According to DFT-PBEsol, Hf₄CN₃ (No. 164) has a C33 of 580.4 GPa, a C44 of 129.3 GPa, a VRH Poisson's ratio of 0.239, a polycrystalline longitudinal sound velocity of 5.982 km/s, a polycrystalline transverse sound velocity of 3.505 km/s and a Debye temperature ΘD from the average sound velocity of 510.5 K.
At the MS-B86bl level, Hf substituting for V (8-fold site) in V3Ru5 (Pbam) (1 in 12) shows a DOS near EF (about ±0.4 eV) of 0.551 states/eV per atom.
According to MACE-MPA-0 (machine-learned potential), Mg₄Rh₈Al₃Si (No. 221) has an E_f of -0.84 eV atom⁻¹.
At the DFT-HSE06 level, a P substitutional on O (PO) (3-fold site) in Zn₂SnO₄ (No. 65) (on 1 of 16 sublattice sites) (remark: doubtful: it includes the strain energy of another functional's geometry) shows a ΔE_sub of 4.84 eV.
According to HISS, a (1 1 0)-oriented SrCaAuN surface (No. 63) (film thickness 10.8 Å) has a calculated energy band gap of 0.53 eV.
At the DFT-r2SCAN level, a F substitutional on C (FC) in Hf₄GaGeC₂ (No. 187) (on 1 of 8 sublattice sites) shows a length of lattice vector a of 3.285 Å, a c lattice constant of 13.71 Å, a mean distance between the dopant and its 6 nearest neighbours of 2.399 Å and a volume change per atom of 0.058 %.
According to DFT-r2SCAN, a (0 1 0)-oriented LaGa₃ surface (No. 12) (film thickness 10.6 Å) has a DOS near EF (about ±0.2 eV) of 0.375 states/eV per atom.
At the DFT-r2SCAN level, Mg₄IrZn (No. 140) shows a DOS near EF (about ±0.4 eV) of 0.382 states/eV per atom.
At the HSE06+D3(BJ) level, Hf₂TaS₃Se₃ (No. 146) shows a DOS near EF (about ±0.2 eV) of 0.340 states/eV per atom.
According to HSEsol, a (1 1 0)-oriented FeCoSb₄ surface (No. 10) (film thickness 11.2 Å) (remark: doubtful) has a work function of 4.75 eV.
At the DFT-HSE06 level, a neutral native Zr interstitial (Zrᵢ) in fcc Zr (calculated in a cell of 27 atoms) shows a DOS near EF (about ±0.4 eV) of 1.133 states/eV per atom.
At the optPBE-vdW level, a Ge substitutional on Al (Ge_Al) (14-fold site) in V₂Al₃ (No. 12) (dopant: Ge, 5.56%) (remark: doubtful: the average over energy may be far from the value at the Fermi level itself, and can even change the other way) shows a DOS near EF (about ±0.4 eV) of 0.505 states/eV per atom.